Within PBEsol+D3(BJ), orthorhombic CClN in Pmmn (pressure: 1.5 GPa) (remark: doubtful) is found to have a hole eff. mass (directional harmonic avg.) of 1.957 m_e.
Within GFN1-xTB (tight binding), zinc-blende SiGe in F-43m is found to have a hole eff. mass (directional harmonic avg.) of 0.207 m_e.
Within r2SCAN, vacancy-ordered double perovskite Cs2I6Pt ((111)-plane biaxial strain: -0.75%) (remark: doubtful) is found to have a hole eff. mass (directional harmonic avg.) of 0.895 m_e.
Within r²SCAN+rVV10, monoclinic B2H12N2Si2 in P2_1/c (remark: doubtful) is found to have a hole eff. mass (directional harmonic avg.) of 2.550 m_e.
triclinic C22H24S2 in P-1 (pressure: 3 GPa) was studied in LDA (remark: doubtful), where its hole eff. mass (directional harmonic avg.) equals 1.943 m_e.
Within r²SCAN+D3(BJ), monoclinic C10H6Ga2F4N4 in C2/m (uniaxially strained by +3% along [001]) (remark: doubtful) is found to have a hole eff. mass (directional harmonic avg.) of 3.111 m_e.
monoclinic S3Se2SnTeZn5 in Cm was studied in WC, where its hole eff. mass (directional harmonic avg.) equals 0.385 m_e.
Within r²SCAN+D4, triclinic C8H7BrO2 in P-1 (remark: doubtful) is found to have a hole eff. mass (directional harmonic avg.) of 3.530 m_e.